compound  symmetry  theory  bulk modulus B [GPa]
BaNiF5  P212121, #19  r²SCAN+U  55
As2Te2S  R-3m  r²SCAN+rVV10  37